Q: What does PBEsol give for B2 NiSi (Pm-3m) (remark: doubtful: it includes the strain energy of another functional's geometry)?
A: The energy relative to the P213 structure is 121.8 meV/atom.

Q: What does PBEsol give for W3Ge2Si4 (C2/m)?
A: The lattice constant a is 12.13 Å, the lattice constant b is 4.579 Å, the lattice constant c is 4.579 Å, the density is 10.76 g/cm³, the mean distance to the nearest neighbour is 2.599 Å and the β of the conventional cell is 100.9 °.